Simulation summary

Formula & Space group & Case & Method & Remark & Result & experiment \\
\hline
cubic cesium hexachloroiridate(IV) & Fm-3m, no. 225 & (111) facet, 17.5 Å slab & GGA-PBEsol & - & magnetic moment per atom 0.1 Bohr magnetons per atom & - \\
orthorhombic silicon carbide & Cmc21, no. 36 & at a (11-20) biaxial strain of +2% & GFN1-xTB (tight binding) & - & computed widest gap in the density of states around E_F 2.400 eV; computed HOMO-LUMO gap 2.400 eV & SiC (4H, P63mc): band gap = 3.28 eV (p-type) \\
trigonal Cu2 In1 O4 Sc1 & P-3m1, no. 164 & neutral Cu(In), -1% biaxial strain in the (0001) plane, 32-atom supercell & r²SCAN & - & net spin magnetic moment per cell 1.997 μB; highest spin moment of any atom 0.858 μB & - \\
SnGe4SiN8 & C2/m & C substituting for N (next to 3 Ge and 1 Si), 6.25% C & GGA-PBEsol & - & unit-cell edge length a 10.16 angstrom; b-axis lattice constant 5.829 angstrom; c 5.929 angstrom; avg. dopant–NN distance (4 neighbors) 2.031 angstrom; change in cell volume per atom 0.896 % & - \\
(10-10) trigonal Ag1 Cu2 Ni1 surface & P-3m1, no. 164 & 6.9 Å slab & GGA-PBE & - & mean nearest-neighbor separation 2.507 angstrom; geometric slab thickness excluding atomic radii 5.325 angstrom; min. internuclear distance 2.424 angstrom & - \\
(110) indium antimonide surface & - & 9.2 Å slab & r²SCAN & - & computed energy gap 1.0 eV & bulk InSb (zincblende, F-43m): band gap = 0.17 eV (300 K) \\
rhombohedral Al1 In1 S3 & R-3, no. 148 & neutral Vac(In), 30-atom supercell, elemental reference states & MACE-MPA-0 (machine-learned potential) & - & formation energy E_f 3.6 eV & - \\
orthorhombic ordered Hf0.25Ti0.25Zr0.5O2 & C222, no. 21 & - & GGA-PBEsol & doubtful: it includes the strain energy of another functional's geometry & heat of formation -3.4 eV/atom & - \\
(10-11) ilmenite-type magnesium metasilicate surface & - & 8.0 Å slab & GGA-PBE & - & E_vac − E_VBM 5.5 eV & - \\
monoclinic ordered Ga0.2Al0.8Sb & Cm, no. 8 & Te(Sb) (next to 4 Al), substituted fraction x = 1/15 & DFT-LDA & doubtful: it includes the strain energy of another functional's geometry & energy of substitution 0.5 eV & - \\
Rb2SnF6 & P-3m1 & (10-10) surface, 10.7 Å film & HSE & - & computed energy gap 7.6 eV & - \\
maldonite (Au2Bi) & - & neutral Vac(Bi), 24 atoms/cell & MS2 & - & electronic density of states near the Fermi level (within about 0.4 eV) 0.325 states/eV per atom & - \\
ordered PtPdSe2Te0.5S1.5 & - & freestanding sheet & GGA-PBEsol & doubtful & EA 4.1 eV & - \\
HfZrN2 & P-6m2 & (11-20) surface, 7.9 Å film & revPBE & - & electronic density of states near the Fermi level (within about 0.2 eV) 0.529 states/eV per atom & - \\
(110) tetragonal Al5 Ir1 Ni2 Ru2 surface & P4mm, no. 99 & 4.2 Å slab & GGA-PBE & - & electronic density of states near the Fermi level (within about 0.2 eV) 0.951 states/eV per atom & - \\
corundum-type In2O3 & R-3c & (0001) surface, 7.4 Å film & PBE+rVV10L & - & E_vac − E_VBM 6.6 eV & In2O3 (Ia-3): ionisation energy = 8.15 eV \\
monoclinic Li5 O5 Sb1 & C2/m, no. 12 & neutral Vac(Li) (site 1 of 3), 44 atoms/cell & GGA-PBEsol & - & mean outward displacement of first-shell atoms from the defect site 0.119 angstrom; maximum change in position of a host atom 0.259 angstrom & - \\
HfZr5N6 & P-6m2 & C substituting for N (site 1 of 3), 16.7% C & SCAN & - & electronic density of states near the Fermi level (within about 0.4 eV) 0.244 states/eV per atom & - \\
(100) orthorhombic ordered Cd0.8Hg0.2Te surface & Imm2, no. 44 & 6.9 Å slab & GGA-PBEsol & - & E_vac − E_VBM 5.2 eV & - \\
germanium selenide & - & freestanding sheet & vdW-DF-cx & - & EA 3.5 eV & - \\
(11-20) trigonal Al1 As1 Ga1 N1 surface & P3m1, no. 156 & 3.6 Å slab & GGA-PBEsol & - & computed lowest direct band-gap energy E_dir 2.247 eV & - \\
Ag2CO3 & P21/m & (001) surface, 4.9 Å film & DFT-LDA & - & EA 4.5 eV & - \\
CsCl-type ScRh & - & - & HSE & - & computed energy gap 0.0 eV & band gap = 0 eV (CsCl type, a metal, no gap) \\
tetragonal Br6 Cd1 Cs2 Pb1 & P4/mmm, no. 123 & - & GGA-PBE & - & heat of formation -1.4 eV/atom & - \\
orthorhombic Al1 Ba4 Fe1 Nb2 O12 & Amm2, no. 38 & - & PET-OMat-S (machine-learned potential) & doubtful & VRH shear modulus G 86.82 GPa; VRH Young's modulus 214.4 GPa; ω_max(Γ) of the simulation cell 822.2 1/cm; formation energy referenced to the Pmm2 phases of Ba2FeNbO6 and Ba2AlNbO6 -4.113 meV per atom; ν (Hill average) 0.234; longitudinal wave velocity of the polycrystalline aggregate 6.386 km s⁻¹ & - \\
(11-20) trigonal C3 Nb1 Si2 surface & P3m1, no. 156 & 9.4 Å slab & DFT-LDA & - & electronic density of states near the Fermi level (within about 0.2 eV) 0.275 states/eV per atom & - \\
(001) theta-alumina surface & - & 5.5 Å slab & GGA-PBE & - & surface formation energy 0.9 J m-2 & Al2O3 (phase not stated): mean surface energy = 0.905 J/m² (polycrystal) \\
(100) orthorhombic ordered In0.6Al0.4As surface & Imm2, no. 44 & 8.4 Å slab & GGA-PBEsol & - & E_vac − E_VBM 5.1 eV & - \\
(100) tetragonal Ag1 Hf2 surface & I4/mmm, no. 139 & 4.8 Å slab & GGA-PBEsol & doubtful: it includes the strain energy of another functional's geometry & surface formation energy 2.2 J m-2 & - \\
trigonal ordered In0.5Ga0.5P0.5Sb0.5 & P3m1, no. 156 & Hg(In), substituted fraction x = 1/9 & GGA-PBEsol & - & unit-cell edge length a 4.163 angstrom; c 7.123 angstrom; avg. dopant–NN distance (4 neighbors) 2.665 angstrom; change in cell volume per atom -0.958 % & - \\
orthorhombic tantalum pentoxide & Pmmn, no. 59 & - & rSCAN & - & computed widest gap in the density of states around E_F 2.641 eV; computed HOMO-LUMO gap 2.641 eV & Ta2O5 (phase not stated): band gap = 4.0 eV \\
monoclinic Bi1 Na1 P2 Se6 & P21, no. 4 & - & GGA-PBE & - & heat of formation -0.4 eV/atom & - \\